Crystal & Symmetry & Case & Theory & Cleaving energy [J m⁻²] \\
\hline
CdI2-type hafnium diselenide & - & atomically thin sheet, 1-layer-thick film & SevenNet-0+D3(BJ) (machine-learned potential) & 0.46 \\
bismuth telluride & R$\bar{3}$m, No. 166 & atomically thin sheet, 1-layer-thick film & DFT (LDA) & 0.39 \\
4H-tin disulfide & P6$_3$mc, No. 186 & atomically thin sheet, 1-layer-thick film & PET-OMAD-S+D3(BJ) (machine-learned potential) & 0.49 \\
beta-indium monoselenide & - & atomically thin sheet, number of layers: 2 & PBE+D3(BJ) & 0.30 \\